Formula  Case  Method  Remark  Shortest intracluster Pt–Pt distance [Å]  d_min to surface N [Å]  net Bader charge of the cluster [e]  net Hirshfeld spin moment of the cluster [Bohr magnetons]  E_adh (vs. isolated cluster at its as-adsorbed geometry, positive if bound) [eV]
5-atom Pt cluster on θ-TaN(0001) with a full layer of NH in the sites of the next N  most stable structure that is 3D or stands on the surface  PBEsol  an idealized termination  2.43  2.12  -0.06  0.9  4.16